Calculated properties

Crystal	Symmetry	Case	Functional	Result
orthorhombic NbSi4V2Zr	Pmm2	-	TPSS	average DOS within approximately ±0.2 eV of the Fermi level 0.675 states/eV per atom
orthorhombic Si4TaTi	F222	-	PET-OMAD-S (machine-learned potential)	volume 14.1 Å³/atom
CuAu-ordered AsGa2P	-	-	GGA-PBE	volume 22.2 Å³/atom
orthorhombic CO4Si	C222_1	at 15 gigapascals	GGA-PBE	harmonic average of the effective mass of holes over crystal directions 1.692 m0
Sn2HfSiO8	Cmm2	on the lattice of Sn2GeSiO8	GGA-PBEsol	nearest-neighbor distance averaged over all atoms 1.866 Å; avg. NN distance at the Hf site (6 neighbors) 2.025 Å
ZrNbN2	P-6m2	+3.6% uniaxial strain along [11-20], other dimensions held	PET-OMat-S (machine-learned potential)	E(ε) − E(0) 20.98 meV per atom; stress along the uniaxial loading direction (positive for tension) 15.67 GPa
Mo10Ge3Si3	Fmm2	-	GGA-PBE	formation energy from the elements -0.27 eV atom⁻¹
tetragonal BaBiBrO2	I4mm	-	HSE06@PBE	theoretical band-gap energy 2.90 eV